r2SCAN ΔSCF on r2SCAN+rVV10 geometries predicts that a C atom (in C2H6Al; bonded to 3 H and Al, and to Zn of the surface) of reacted AlMe2Cl (split into C2H6Al (on F, O and Zn) and Cl (on Zn)) on fluorinated wurtzite ZnO(10$\bar{1}$0) with 11.9 F per nm² (coverage 0.75 × 10¹⁴ cm⁻²) (remark: not checked against measurements; the surface is metastable, as it has a lower form; other products may be lower) has a core-level C 1s binding-energy shift (relative to C bonded to 3 H and Al in gaseous AlMe2Cl) of 0.30 eV, an initial-state part of the C 1s shift (relative to C bonded to 3 H and Al in gaseous AlMe2Cl) of 1.80 eV and a final-state (screening) part of the C 1s shift (relative to C bonded to 3 H and Al in gaseous AlMe2Cl) of -1.50 eV. r2SCAN ΔSCF on r2SCAN+rVV10 geometries gives a C atom (in a molecule with no bond to the surface; bonded to 2 H, N and C; one of 4 alike) of intact adsorbed Zr(NEtMe)4 on α-cristobalite SiO$_{2}$(101) with 4.9 Q³ silanols/nm² (coverage 0.61 × 10¹⁴ cm⁻²) (remark: not checked against measurements; at best metastable, as a reacted form is lower) a core-level C 1s binding-energy shift (relative to C bonded to 2 H, N and C in gaseous Zr(NEtMe)4) of 0.17 eV, an initial-state part of the C 1s shift (relative to C bonded to 2 H, N and C in gaseous Zr(NEtMe)4) of 0.68 eV and a final-state (screening) part of the C 1s shift (relative to C bonded to 2 H, N and C in gaseous Zr(NEtMe)4) of -0.51 eV. r2SCAN ΔSCF on r2SCAN+rVV10 geometries predicts that a C atom (in C2H5O; bonded to 2 H, O and C) of reacted EtOH (split into C2H5O (on Hf) and H (on O)) on bare amorphous HfO2 (coverage 0.84 per nm²) (remark: not checked against measurements; one small patch, and a learned potential made the glass; other products may be lower) has a core-level C 1s binding-energy shift (relative to C bonded to 2 H, O and C in gaseous EtOH) of -0.70 eV, an initial-state part of the C 1s shift (relative to C bonded to 2 H, O and C in gaseous EtOH) of 0.72 eV and a final-state (screening) part of the C 1s shift (relative to C bonded to 2 H, O and C in gaseous EtOH) of -1.42 eV. HSE06 ΔSCF on r2SCAN+rVV10 geometries predicts that a C atom (bonded to H and 2 C; one of 3 alike) of intact adsorbed MgCp2 on amorphous Al$_{2}$O$_{3}$ surface with F at an areal density of 7.2 atoms/nm² (coverage 0.90 × 10¹⁴ cm⁻²) (remark: not checked against measurements; one small patch, and a learned potential made the glass; the surface is metastable, as it has a lower form; partly dissociated, with a bond stretched by over 18%; a bond of the surface opens) has a core-level C 1s binding-energy shift (relative to C bonded to H, 2 C and Mg in gaseous MgCp2) of 0.81 eV. PBEsol ΔSCF on r2SCAN+rVV10 geometries predicts that a C atom (in C4H10O2Sb; bonded to 3 H and C; one of 2 alike) of the adsorbed product of the step N-H* + Sb(OEt)3 → N-Sb(OEt)2* + EtOH on β-Si$_{3}$N$_{4}$(0001) surface with 6.0 NH$_{2}$ and 6.0 NH groups per nm² (coverage 0.67 × 10¹⁴ cm⁻²) (remark: not checked against measurements; the product may have lower forms; less sure, as electrons probably drifted into a level that the hole pulls down) has a core-level C 1s binding-energy shift (relative to C bonded to 3 H and C in gaseous Sb(OEt)3) of -1.30 eV. r2SCAN ΔSCF on r2SCAN+rVV10 geometries predicts that a C atom (bonded to 2 H and 2 C) of intact adsorbed Si(nPr)(OMe)3 on monoclinic ZrO$_{2}$($\bar{1}$11) hydroxylated to 4.5 bridged OH groups/nm² (coverage 0.75 × 10¹⁴ cm⁻²) (remark: not checked against measurements; a bond of the surface opens) has a core-level C 1s binding-energy shift (relative to C bonded to 2 H and 2 C in gaseous Si(nPr)(OMe)3) of -0.39 eV, an initial-state part of the C 1s shift (relative to C bonded to 2 H and 2 C in gaseous Si(nPr)(OMe)3) of 0.60 eV and a final-state (screening) part of the C 1s shift (relative to C bonded to 2 H and 2 C in gaseous Si(nPr)(OMe)3) of -0.99 eV. PBEsol ΔSCF on HSE06 geometries predicts that a C atom (bonded to 4 Si at 1.90 to 2.03 Å; 1.2 Å from the defect's centre; 0.5 Å into the 4H-SiC from the interface at the C face (000-1) of 4H-SiC) at an O vacancy (charge 0; 0.7 Å into the amorphous SiO2 from the interface at the C face (000-1) of 4H-SiC) in a stack of SiO2 on the polar faces of 4H-SiC (remark: atoms' shifts narrowly missed their lab check; one small model of the interface) has a core-level C 1s binding-energy shift (relative to the same atom without the defect) of -1.09 eV, an initial-state part of the C 1s shift (relative to the same atom without the defect) of -0.80 eV and a final-state (screening) part of the C 1s shift (relative to the same atom without the defect) of -0.29 eV. PBEsol ΔSCF on r2SCAN+rVV10 geometries predicts that a C atom (in C2H5; bonded to 2 H and C, and to Ge of the surface) of the adsorbed product of the step Ge-H* + ZnEt2 → Ge-Et* + ZnHEt on hydrogen-passivated Ge(100)-2×1 surface with a single H on every dimer atom (coverage 0.78 × 10¹⁴ cm⁻²) (remark: not checked against measurements; the product may have lower forms) has a core-level C 1s binding-energy shift (relative to C bonded to 3 H and C in gaseous ZnEt2) of -1.63 eV.